DFT results

Within RPBE at r²SCAN's lattice, a C–Li defect pair (C_Si–Li_i) in alpha-quartz silicon(IV) oxide (charge +1, C2 symmetry, local vibrational mode: the 2nd highest of 3, in a phonon gap) (remark: its lab check passed, but had no case like this) is found to have a harmonic wavenumber of 904 cm-1.
The band of the wag of SiH2 bonded to Cl and Sn (one mode per cell) at the reacting site after the step SiH2Cl2(g) → SiH2Cl* + Cl* (at the two atoms of one dimer (bare Si and bare Sn)) on (001) face of silicon (2×1 structure, rest of the surface covered with H) (2.4 nm² cell) was studied in DFT (PBEsol) (remark: the product may have lower forms), where its harmonic wavenumber equals 742 cm-1.
The band of the bend of OH bonded to two Al and Hf (the lower in wavenumber of 2 such; one mode per cell) at the reacting site after the step O-H* + HfI4 → O-HfI3* + HI on α-Al2O3(0001) (hydroxylated, bridging OH: 15.3 nm⁻²) (1.4 nm² cell) was studied in rev-vdW-DF2 (remark: such values missed their lab check in r2SCAN+rVV10; the product may have lower forms), where its harmonic wavenumber equals 1074 cm-1.
Within DFT (PBEsol), the band of the antisymmetric Mo-C stretch of C bonded to Mo and O (mixed with the skeletal bend at Mo bonded to five C and O; skeletal bend at C bonded to Mo and O; the lower in wavenumber of 2 such; one mode per cell) at the reacting site after the step Mo(CO)6 → Mo(CO)5* + CO on hydroxylated monoclinic HfO2(-111), with 2.3 terminal OH and 2.3 bridging OH per nm² (1.3 nm² cell) (remark: such values missed their lab check in r2SCAN+rVV10; the product may have lower forms) is found to have a harmonic wavenumber of 380 cm-1.
A C–Mg defect pair (C_Si–Mg_Si) in β-trisilicon tetranitride (charge 0, C1 symmetry, local vibrational mode: the 2nd highest of 4 found about its light atoms) was studied in PBEsol at r²SCAN's lattice (remark: further local modes may be missing), where its harmonic wavenumber equals 1218 cm-1.
Within HSE06 at r²SCAN's lattice, a B–F defect pair (B_Si–F_C) in 4H-carborundum in P63mc, hexagonal (4H polytype, charge +2, Cs symmetry, local vibrational mode: the highest of 2, mostly of atoms other than the defect's B and F, in a phonon gap) (remark: its lab check passed, but had no case like this) is found to have a harmonic wavenumber of 704 cm-1.